Calculated properties

| formula | symmetry | case | functional | result | lab value |
|---|---|---|---|---|---|
| ordered Zr0.5Ti0.5Se2 | I-4m2 | (001)-plane biaxial strain: +4.5% | LDA | lattice constant a 5.375 Å; lattice constant c 9.977 Å; density 5.242 g/cm³; mean distance to the nearest neighbour 2.537 Å; shortest distance from Zr to its first shell of neighbours 2.597 Å; longest distance from Zr to its first shell of neighbours 2.688 Å | - |
| rock-salt GeSe | Fm-3m | - | r2SCAN | lattice constant a 5.619 Å; density 5.677 g/cm³; mean distance to the nearest neighbour 2.809 Å | a = 5.73 Å (high-temperature cubic B1); GeSe (Pnma): density = 5.6 g/cm³ |
| ω-Ti | - | pressure: 4 GPa | PBE | lattice constant a 4.524 Å; lattice constant c 2.800 Å; density 4.804 g/cm³; mean distance to the nearest neighbour 2.675 Å; shortest distance from Ti to its first shell of neighbours 2.612 Å; longest distance from Ti to its first shell of neighbours 2.964 Å | Ti (hcp, P63/mmc) at ambient pressure: density = 4.506 g/cm³ (298 K); Ti (ω, hexagonal, P6/mmm) at ambient pressure: a = 4.625, c = 2.813 Å (298 K) |
| Pb2Si | Imm2 | pressure: 4 GPa | PBEsol | lattice constant a 4.346 Å; lattice constant b 13.23 Å; lattice constant c 6.346 Å; density 8.055 g/cm³; mean distance to the nearest neighbour 2.655 Å | - |
| WMoSe4 | P-6m2 | +1.2% biaxial strain in the (0001) plane | PBE+D3(BJ) | lattice constant a 3.319 Å; lattice constant c 12.70 Å; density 8.167 g/cm³; mean distance to the nearest neighbour 2.540 Å; shortest distance from W to its first shell of neighbours 2.543 Å; longest distance from W to its first shell of neighbours 2.543 Å | - |
| In4PAsSb2 | P3m1 | (0001)-plane biaxial strain: -0.75% | r2SCAN | lattice constant a 4.400 Å; lattice constant c 14.67 Å; density 5.460 g/cm³; mean distance to the nearest neighbour 2.677 Å; shortest distance from In to its first shell of neighbours 2.564 Å; longest distance from In to its first shell of neighbours 2.841 Å | - |
| Na6Ti2CrF18 | P321 | - | PBE+U | lattice constant a 9.346 Å; lattice constant c 5.185 Å | - |
| hcp Y | P63/mmc | (0001)-plane biaxial strain: +1.2% | PBEsol | lattice constant a 3.636 Å; lattice constant c 5.554 Å; density 4.643 g/cm³; mean distance to the nearest neighbour 3.481 Å; shortest distance from Y to its first shell of neighbours 3.481 Å; longest distance from Y to its first shell of neighbours 3.636 Å | unstrained Y (hcp, P63/mmc): density = 4.469 g/cm³ (300 K); unstrained Y (hexagonal, P63/mmc): a = 3.65, c = 5.73 Å |
| IrO2 | P42/mnm | +1% biaxial strain in the (110) plane | r2SCAN | lattice constant a 4.518 Å; lattice constant c 3.210 Å; density 11.37 g/cm³; mean distance to the nearest neighbour 1.977 Å; shortest distance from Ir to its first shell of neighbours 1.963 Å; longest distance from Ir to its first shell of neighbours 2.021 Å | unstrained IrO2 (rutile, P42/mnm): a = 4.49, c = 3.14 Å; unstrained IrO2 (tetragonal, P42/mnm): density = 11.66 g/cm³ |
| La2InAl2Sb | Imm2 | (001)-plane biaxial strain: -3% | PBEsol | lattice constant a 4.326 Å; lattice constant b 4.361 Å; lattice constant c 16.04 Å; density 6.236 g/cm³; mean distance to the nearest neighbour 2.815 Å; shortest distance from Al to its first shell of neighbours 2.537 Å | - |
| ordered Nb0.75Ta0.25O2 | C222 | - | r2SCAN | lattice constant a 5.692 Å; lattice constant b 8.832 Å; lattice constant c 5.710 Å; density 6.800 g/cm³; mean distance to the nearest neighbour 1.988 Å; shortest distance from O to its first shell of neighbours 1.952 Å | - |
| PdPb2 | I4/mcm | - | r2SCAN | lattice constant a 6.945 Å; lattice constant c 5.897 Å; density 12.16 g/cm³; mean distance to the nearest neighbour 2.975 Å; shortest distance from Pd to its first shell of neighbours 2.948 Å; longest distance from Pd to its first shell of neighbours 2.988 Å | a = 6.849, c = 5.833 Å (CuAl2 type, X-ray diffraction) |
| ordered MnS0.5Se0.5 | C2/m | - | PBEsol | lattice constant a 6.295 Å; lattice constant b 3.658 Å; lattice constant c 6.343 Å; density 5.338 g/cm³; mean distance to the nearest neighbour 2.539 Å; β of the conventional cell 109.8 ° | - |
| Ru3Ni3P4 | Pmm2 | - | PBE | lattice constant a 3.311 Å; lattice constant b 6.615 Å; lattice constant c 5.961 Å; density 7.673 g/cm³; mean distance to the nearest neighbour 2.256 Å; shortest distance from P to its first shell of neighbours 2.194 Å | - |
| PbSiP2 | P3m1 | (0001)-plane biaxial strain: -1.6% | PBE+D3(BJ) | lattice constant a 3.661 Å; lattice constant c 8.503 Å; density 5.000 g/cm³; mean distance to the nearest neighbour 2.336 Å; shortest distance from Pb to its first shell of neighbours 2.619 Å; longest distance from Pb to its first shell of neighbours 2.619 Å | - |
| LaInN2 | P4/mmm | pressure: 12 GPa | r2SCAN | lattice constant a 3.489 Å; lattice constant c 4.876 Å; density 7.880 g/cm³; mean distance to the nearest neighbour 2.438 Å; shortest distance from In to its first shell of neighbours 2.438 Å; longest distance from In to its first shell of neighbours 2.467 Å | - |